Computed values

Q: What does r2SCAN give for intermetallic CrIr$_{7}$ (Fm$\bar{3}$m) (ε$_{biax}$ = +1.5% in the (111) plane)?
A: The net magnetization is 0.25 μ_B/atom.